DFT results

formula, case, theory, remark, "log₁₀ of the net reaction rate per surface site (s⁻¹) at 150 °C, side reactions ignored", "log₁₀ of the net reaction rate per surface site (s⁻¹) at 250 °C, side reactions ignored", "log₁₀ of the net reaction rate per surface site (s⁻¹) at 350 °C, side reactions ignored", "log₁₀ of the net reaction rate per surface site (s⁻¹) at 450 °C, side reactions ignored"
"SiOCH model surface of methylated a-SiO2 (2.8 Si-CH3/nm², 1.4 OH/nm²)", "reaction PH2(tBu) → C4H10P* + H* (by P-H scission, with the H going to the surface's O, opening one of the surface's Si-O bonds; PH2(tBu) = (tert-butyl)phosphine), supercell area 1.45 nm², p_gas = 10 Pa", transition-state theory on HSE06-D3(BJ)//r²SCAN+rVV10, "r2SCAN+rVV10 missed its lab check on sticking probabilities; one patch of a glass that a learned potential made; the product can fall back, so it assumes a further step that takes 1 s; the slab may have a lower form; with estimated vibrations", -32.9, -29.4, -27.0, -25.2